CoSb2Te5 (C2/m) by r²SCAN+rVV10 => volume 29.3 Å³ per atom